Calculated properties

crystal, space group, functional, remark, mean electron effective mass [electron masses]
Ag₄Zn₂TiGeTe₈, C2, DFT (PBEsol), -, 0.11
calcite-type FeBO3, R-3c, DFT (PBEsol), doubtful, 1.72